DFT results

With HSE06 ΔSCF, we obtain for a Ga atom (bonded to 4 N at 1.94 to 1.98 Å; 2.0 Å from the defect's centre; 1.6 Å into the GaN from the interface at the N face (000-1) of GaN) at an N dangling bond (backed by three Ga) (charge 0; spin moment 1 μB; 1.2 Å into the GaN from the interface at the N face (000-1) of GaN) in a stack of HfO2 on GaN(0001) (remark: atoms' shifts narrowly missed their lab check; one small model of the interface; the mean of any spin-split line) a core-level Ga 2p binding-energy shift (relative to the mean line inside the GaN without the defect) of -0.03 eV.
Calculations on Pca2₁ Hf0.75Zr0.25O2 with 12.5% Ga on cation sites, compensated by vacancies on 3.12% of O sites (zero external stress, one Hf21Zr7Ga4O62 SQS supercell, one domain, index 1 for the long axis and 3 for the polar axis, pointing along P relative to fluorite) with DFT-LDA (remark: not checked against measurements) yield a piezoelectric constant e33 of -1.43 C/m², a piezoelectric constant e31 of -1.17 C/m², a piezoelectric constant e32 of -1.57 C/m², a piezoelectric constant e15 of -0.08 C/m² and a piezoelectric constant e24 of 0.74 C/m².
Calculations on an O atom (in CHO; bonded to C, and to Si of the surface) of reacted HCOOH (split into OH (on Si) and CHO (on N and Si)) on bare β-Si3N4(0001) (coverage 0.67 per nm²) with r²SCAN ΔSCF on r²SCAN+rVV10 geometries (remark: not checked against measurements; the surface is metastable, as it has a lower form; other products may be lower; less sure, as electrons probably drifted into a level that the hole pulls down) yield a core-level O 1s binding-energy shift (relative to O bonded to C in gaseous HCOOH) of 0.19 eV and a final-state (screening) part of the O 1s shift (relative to O bonded to C in gaseous HCOOH) of -2.16 eV.
With harmonic transition-state theory on RPBE//rev-vdW-DF2, we obtain for the bond scission of adsorbed CHOH that gives COH* and H* on iridium (100) a log10 of the forward rate constant in s⁻¹ (200 °C) of 8.1, a log10 of the forward rate constant in s⁻¹ (300 °C) of 8.9, a log10 of the forward rate constant in s⁻¹ (400 °C) of 9.6 and a log10 of the backward rate constant in s⁻¹ (300 °C, per site at unit coverages) of 2.7.
With PBEsol on HSE06 geometries, we obtain for the (Si_C + C_Si) complex in 4H-SiC (4H polytype, charge +1, spin 1/2, on the hexagonal site of C and the quasi-cubic site of Si, about Cs symmetry, nucleus: C with 4 Si at 1.87 to 1.91 Å, 3.11 Å from the atom with the most spin, mean of 2 alike) an isotropic ¹³C hyperfine coupling a of 11.9 MHz, an axial ¹³C hyperfine coupling b (A∥ = a + 2b) of 11.0 MHz and a net spin on the atom (in its Voronoi cell) of 0.102 electrons.
Calculations on S on O's site next to S on O's site in β-Ga2O3 (space group C2/m) (charge +1, spin 1/2, on the O site with 3 Ga at a mean 1.91 Å and the O site with 3 Ga at a mean 1.91 Å, about Ci symmetry, nucleus: Ga with 3 O at 1.81 to 1.83 Å and 1 S at 2.22 Å, 2.22 Å from the atom with the most spin, mean of 2 alike) with DD-PBE0 on HSE06 geometries (remark: this charge is never the stable one; the isotropic part lacks core polarization) yield an isotropic ⁶⁹Ga hyperfine coupling a of -27.3 MHz and an axial ⁶⁹Ga hyperfine coupling b (A∥ = a + 2b) of -1.37 MHz.
With RPBE, we obtain for diffusion of the pair of substitutional Al and a vacancy on Ti sites along the Σ3 (111)[1-10] symmetric tilt grain boundary in rock-salt TiN (remark: not checked against measurements) a migration barrier (along [1-10]) of 3.55 eV, a migration barrier (along [11-2]) of 3.55 eV, a migration barrier in the easiest direction minus the bulk's of 0.07 eV and a migration barrier in the easiest direction minus the bulk's, plus the segregation energy of 0.11 eV.
With LAK on r²SCAN geometries, we obtain for an O atom (neighbours Zn at 2.02 Å (which has 3 O), Zn at 2.05 Å (4 O), Zn at 2.08 Å (4 O), Zn at 2.11 Å (4 O), Zn at 2.17 Å (4 O); 2.75 Å from the defect) at an O vacancy (charge 0; the missing O was bonded to 4 Zn; nearest metals Zn at 1.7 Å, Zn at 1.8 Å, Zn at 1.9 Å, Zn at 2.1 Å and Zn at 3.2 Å) in amorphous indium zinc oxide with an atomic In:Zn ratio of 1:5 (remark: such values missed their lab check; a learned potential made the glass; it may ionize in a larger cell) a quadrupole coupling C_Q of ¹⁷O of 2.06 MHz and a field-gradient asymmetry η of 0.38.